Relaxed structures from a DFT study of a free-standing (010) film of 6 cation layers cut from monoclinic (P21/c) Hf0.5Zr0.5O2; Hf and Zr in alternate planes, with 1 × (3 O replaced by 2 N) on each face per 27 Å² cell

They can include metastable forms, forms that only their symmetry keeps from distorting, and reference structures, such as a clean host or a free molecule. Many lattices were held, and may come from another functional. Learned potentials proposed many of the starting structures, and made any amorphous part.

A film (6 Hf, 4 N, 18 O and 6 Zr atoms), relaxed in r2SCAN+rVV10:
34
Lattice="5.1073 0 0 0.8419 5.2008 0 0 0 29.3" pbc="T T F"
O 3.821 5.091 7.004
O 5.381 2.138 7.831
Zr 2.07 1.33 8.073
Hf 4.408 3.823 8.42
N 3.061 2.607 9.42
N 2.369 0.064 9.567
O 5.676 4.459 9.8
Zr 3.837 1.045 10.711
Hf 2.206 4.085 10.971
O 0.587 0.876 11.583
O 3.228 2.526 12.115
O 3.688 5.106 12.214
O 0.907 3.486 12.556
Zr 1.632 1.546 13.209
Hf 4.306 3.7 13.669
O 4.996 1.767 14.243
O 2.284 0.114 14.704
O 2.709 2.739 14.777
O 5.44 4.352 15.238
Zr 3.853 1.111 15.827
Hf 2.084 4.14 16.262
O 0.475 0.9 16.948
O 3.244 2.535 17.248
O 3.649 5.109 17.353
O 1.045 3.561 17.943
Zr 1.676 1.413 18.576
Hf 4.286 3.642 18.75
O 2.992 2.443 19.696
N 0.388 2.292 20.145
N 3.363 5.05 20.067
Hf 1.912 3.604 21.067
Zr 3.923 1.182 21.171
O 5.869 4.94 21.923
O 2.885 2.449 22.296

A film (6 Hf, 4 N, 18 O and 6 Zr atoms), relaxed in r2SCAN+rVV10:
34
Lattice="5.1073 0 0 0.8419 5.2008 0 0 0 28.8" pbc="T T F"
O 5.503 2.684 6.988
Zr 1.38 1.576 8.325
Hf 4.544 3.777 8.335
O 5.047 0.095 8.807
N 2.978 2.638 8.992
O 2.505 0.026 9.323
N 5.536 2.735 9.718
Zr 3.955 1.204 10.377
Hf 2.029 3.944 10.599
O 0.548 0.583 11.346
O 3.185 2.56 11.734
O 3.782 5.122 11.883
O 0.925 3.355 12.278
Zr 1.657 1.437 12.894
Hf 4.307 3.677 13.317
O 4.976 1.679 13.873
O 2.295 0.043 14.396
O 2.718 2.665 14.427
O 5.427 4.271 14.904
Zr 3.887 1.077 15.497
Hf 2.085 4.039 15.912
O 0.519 0.747 16.515
O 3.345 2.528 16.951
O 3.603 5.128 17.079
O 0.939 3.203 17.422
Zr 1.591 1.363 18.21
Hf 4.368 3.805 18.434
N 5.084 0.102 19.084
O 2.945 2.638 19.498
N 2.549 0.033 19.821
O 5.488 2.657 19.943
Hf 1.784 4.149 20.421
Zr 4.109 1.147 20.516
O 0.853 5.199 21.812
